DFT results

With r2SCAN shifted to the HSE06 gap+SOC, we obtain for Cs6AtBr5 [C2/m] a static index of refraction (electronic only) of 1.66, an ε_inf of 2.75, a n(589 nm) of 1.69, a zero-frequency electronic birefringence Δn(0) of 0.001, an optical anisotropy Δn (589 nm) of 0.001 and an Abbe number of 29.
Calculations on tetragonal Sn2TlCl5 [I4/mcm, #140] with r2SCAN+rVV10 shifted to the HSE06 gap yield a static index of refraction (electronic only) of 2.20, an ε_inf of 4.84, a n(589 nm) of 2.30, a zero-frequency electronic birefringence Δn(0) of 0.068, an optical anisotropy Δn (589 nm) of 0.097 and an Abbe number of 15.